Simulation summary

Compound; Symmetry; Case; Theory; Remark; Result
Al2CS(11-20) surface; R3m; 3.5 Å slab; GGA-PBE; -; electron affinity 3.05 eV
Al2Ni(11-20) surface; P-3m1; 5.6 Å slab; GGA-PBEsol; doubtful: the k-mesh, or the interpolation on it, may be too coarse; density of states within about 0.2 eV of the Fermi level 0.650 states/eV per atom
TiVO3; R3c; neutral O self-interstitial, calculated in a cell of 40 atoms; r²SCAN; not the ground state; largest shift of a host atom 0.881 Å
CoCuAl3; P3m1; Ni on the Cu site, site fraction 1/6; GGA-PBEsol; -; density of states within about 0.4 eV of the Fermi level 0.345 states/eV per atom